GGA-PBEsol run on α-cristobalite SiO2(101) slab bearing 4.9 single silanols (≡Si-OH) per square nanometer of surface, band of the skeletal bend at C bonded to three C and Ru (the 3rd highest in wavenumber of 4 such; 2 modes per cell) at the reacting site after the step O-H* + Ru(EtCp)(dmpd) → O-Ru(dmpd)* + EtCpH (dmpd = 2,4-dimethylpentadienyl), 1.6 nm² per periodic cell (remark: not checked against measurements; the product may have lower forms; rough, from few k-points) finished: infrared intensity (per cell, summed over both in-plane directions) = 4.8 km/mol
GGA-PBEsol run on otherwise H-terminated Si(001)-2×1, band of the antisymmetric deformation of CH3 bonded to Ge (2 modes per cell) at the reacting site after the step SiH3CH3(g) → SiH3* + CH3* (at the two atoms of one dimer (bare Ge and bare Ge)), 2.4 nm² per periodic cell (remark: not checked against measurements; the product may have lower forms) finished: infrared intensity (per cell, field normal to the surface) = 0.9 km/mol
rev-vdW-DF2 run on β-Si3N4(10-10) with 4.5 NH2 and 4.5 NH per nm², band of the scissor of NH2 bonded to Si (4 modes per cell) at the reacting site after the step N-H* + HfCl4 → N-HfCl3* + HCl, 1.3 nm² cell (remark: not checked against measurements; the product may have lower forms) finished: infrared intensity (per cell, field normal to the surface) = 43 km/mol
rev-vdW-DF2 run on bare TiN(100), band of the C-H stretch of CH3 bonded to Si (2 modes per cell) at the reacting site after the step SiMe3Cl → SiMe3* + Cl*, 1.2 nm² cell (remark: not checked against measurements; the product may have lower forms) finished: infrared intensity (per cell, field normal to the surface) = 6.0 km/mol
r2SCAN+rVV10 run on bare Mo(110), band of the antisymmetric deformation of CH3 bonded to three Mo (mixed with the umbrella of CH3 bonded to three Mo; the lower in wavenumber of 2 such; one mode per cell) at the reacting site after the step OMe* → O* + CH3* (earlier: OMe is adsorbed alone), 1.1 nm² cell (remark: not checked against measurements; the product may have lower forms) finished: infrared intensity (per cell, field normal to the surface) = 5.6 km/mol